Computed values

Task: estimate the PET-OMAD-S+D3(BJ) (machine-learned potential) result for cubic Sr4S3O (space group Pm-3m, no. 221) (remark: doubtful: the cell and its end members may not have kept one structure).
Answer: mixing enthalpy with respect to Fm-3m SrO and Fm-3m SrS 163.0 meV per atom